Computed values

r2SCAN meta-GGA run on SrPd2AuSi2 (Cmmm, #65) finished: calculated VBM–CBM gap = 0.0 eV
DFT (PBE) run on Rb2PtS2 (Immm) finished: volumetric mass density = 5.24 g/cm^3, energy relative to the most stable decomposition products = -74 meV atom⁻¹, cohesion energy = 3.56 eV per atom
r²SCAN+rVV10 run on Na2BiSb (P4/mmm, #123) finished: net magnetic moment μ = 0.0 μB/atom
r²SCAN+rVV10 run on CsSn2I5 (I4/mcm, #140) finished: net magnetic moment μ = 0.0 μB/atom
r2SCAN meta-GGA run on Ag5Fe3Ga2S10 (Pm) finished: average volume per atom = 21 Å^3/atom
DFT (PBE) run on La4Pt3 (I-43d, #220) finished: volumetric mass density = 9.80 g/cm^3, energy relative to the most stable decomposition products = 7 meV atom⁻¹, cohesion energy = 5.81 eV per atom, DOS at the Fermi level = 1.13 per eV per atom
DFT (PBE) run on Mn3Fe2IrPt4 (P4/mmm, #123) finished: highest magnetic moment on any atom = 3.65 μB, saturation magnetisation μ_0M_s = 0.00 T, magnitude of the spin polarisation P at the Fermi energy = 0.0 %, energy advantage of parallel spin alignment over the best alternative arrangement = -275 meV per magnetic atom
an optimally tuned hybrid (PBE-based) run on ScHS (P63/mmc) finished: min. direct gap minus E_g (optimally tuned hybrid DFT) = 0.00 eV, tuned short-range Hartree–Fock exchange fraction = 24.1 %, spread of the WF selected for tuning = 2.34 Å²
r2SCAN meta-GGA run on ScWC2 (P63/mmc, #194) finished: volumetric mass density = 9.48 g/cm^3, cohesion energy = 7.26 eV per atom, DOS at the Fermi level = 0.74 per eV per atom
r²SCANh run on Ca3Bi2 (calcium bismuthide) (P-3m1, #164) finished: average volume per atom = 36 Å^3/atom
HSEsol run on MgBe5N4 (R3m, #160) finished: calculated smallest direct gap = 4.94 eV, volumetric mass density = 2.94 g/cm^3, energy relative to the most stable decomposition products = 66 meV atom⁻¹
r²SCAN+rVV10 run on LiInSiTe4 (I-4, #82) finished: volumetric mass density = 4.72 g/cm^3, energy relative to the most stable decomposition products = 21 meV atom⁻¹, cohesion energy = 3.18 eV per atom
DD-r²SCANH with spin-orbit coupling run on Cs2ZnSiO4 (Cm, #8) finished: calculated VBM–CBM gap = 7.6 eV
DFT (PBE) run on Hf2SnS6 (P-3m1, #164) finished: net magnetic moment μ = 0.0 μB/atom
r²SCAN+rVV10 run on Pb3Be3(TeO6)(PO4)2 (P321, #150) finished: heat of formation = -2.2 eV per atom
HSE06 hybrid DFT run on Cs2NaTlW2O8 (P-3m1, #164) finished: calculated VBM–CBM gap = 6.0 eV
r²SCAN+U run on KCrCl3 (Pnma, #62) finished: volumetric mass density = 2.65 g/cm^3, energy relative to the most stable decomposition products = -5 meV atom⁻¹
DFT (PBE) run on ScPd2Ga (Fm-3m, #225) finished: net magnetic moment μ = 0.0 μB/atom
r2SCAN meta-GGA run on SrBePH (P4/nmm, #129) finished: heat of formation = -0.8 eV per atom
r2SCAN meta-GGA run on MgSnO3 (P-31c) finished: heat of formation = -2.2 eV per atom
r²SCAN+rVV10 run on K2PuCl6 (C2/m, #12) (remark: the magnetic order is undecided) finished: net magnetic moment μ = 0.4 μB/atom
r²SCAN+rVV10 run on CuAsSe (Cmc21, #36) finished: heat of formation = -0.1 eV per atom
r2SCAN meta-GGA run on CuMn4O8 (Cm, #8) finished: calculated smallest direct gap = 0.46 eV
HSE06 hybrid DFT run on Li7ONTe (Imma, #74) finished: calculated VBM–CBM gap = 3.4 eV
r²SCAN+U run on MgMnF5 (P-1, #2) finished: volumetric mass density = 3.32 g/cm^3, energy relative to the most stable decomposition products = 34 meV atom⁻¹
r²SCAN+D4 run on C8H10S2 (P1, #1) finished: net magnetic moment μ = 0.0 μB/atom
r2SCAN meta-GGA run on NaAgF3 (Pnma) finished: highest magnetic moment on any atom = 0.52 μB, saturation magnetisation μ_0M_s = 0.00 T, energy advantage of parallel spin alignment over the best alternative arrangement = -41 meV per magnetic atom
r2SCAN meta-GGA run on K3SbS3 (potassium thioantimonite) (R3c, #161) finished: average volume per atom = 30 Å^3/atom
PBEsol+DMFT at 600 K with a fixed double counting, paramagnetic run on BaFeCoAs2 (I-4m2, #119), double counting: fixed, kelvin: 600 finished: gap in the paramagnetic DMFT spectral function = 0.0 eV, correlation-induced mass enhancement calculated with DMFT = 1.7, Sommerfeld coefficient γ per formula unit from DMFT = 12.7 mJ/(mol K²), maximum persistent local moment μ_loc (one Cartesian component, paramagnetic DMFT) = 0.9 μB, maximum DMFT instantaneous local moment √⟨m_z²⟩ = 2.07 μB
r2SCAN meta-GGA run on NbNiIr (Ama2, #40) finished: heat of formation = -0.4 eV per atom
DFT (PBE) run on CsLiWO4 (cesium lithium tungstate) (I-4, #82) finished: volumetric mass density = 4.03 g/cm^3, energy relative to the most stable decomposition products = 65 meV atom⁻¹, cohesion energy = 5.55 eV per atom
HSE06+D3 run on BeGeF4 (P21/m) finished: calculated VBM–CBM gap = 6.6 eV